DFT results

At the r2SCAN meta-GGA level, Zn8Ag in I4/mmm shows a density of 7.968 g/cm³, a mean distance to the nearest neighbour of 2.696 Å, a lattice constant a of 8.260 Å, a lattice constant c of 3.854 Å and a mean distance from the Zn site to its 12 nearest neighbours of 2.740 Å.
At the r2SCAN meta-GGA level, Ti8Co3Cu in C222 shows a density of 5.806 g/cm³, a mean distance to the nearest neighbour of 2.509 Å, a lattice constant a of 5.039 Å, a lattice constant b of 8.707 Å, a lattice constant c of 8.126 Å and a mean distance from the Ti site to its 15 nearest neighbours of 2.945 Å.